First-principles data

A Cu(C) center in 4H-carborundum (4H polytype, Cu displaced from the quasi-cubic C site, q = +3) was studied in HSE06 (partly with r²SCAN force constants) + T-matrix (remark: not checked against measurements; the defect's scattering is probably a little low; a weak resonance can come from the cell's size; from a small supercell, whose images affect the defect strongly), where its phonon frequency at the scattering resonance equals 2.8 THz.
Within PBEsol (partly with r²SCAN force constants) + T-matrix, an In(Al) center in aluminium nitride (AlN) (charge state q = 0) (remark: not checked against measurements) is found to have a phonon frequency at the scattering resonance of 3.7 THz.
A Si(C) center in diamond (carbon) (charge state q = 0) was studied in HSE06 (partly with r²SCAN force constants) + T-matrix (remark: not checked against measurements), where its phonon frequency at the scattering resonance equals 13 THz.